Q: What does HSE06 on r2SCAN geometries give for an O atom (bonded to 1 In, 1 Ga and 2 Zn; to 1 In and 2 Zn without the defect; 3.06 Å from the defect) at interstitial H (charge -1; as H on metal; nearest metals Zn at 1.7 Å, In at 1.8 Å, Zn at 2.8 Å, In at 2.8 Å and Ga at 2.9 Å) in am-InGaZnO4 (remark: such values missed their lab check; a learned potential made the glass; usually not the lowest form at this charge; the sign means little, as η is near 1)?
A: The ¹⁷O quadrupole coupling constant (C_Q) is 2.78 MHz.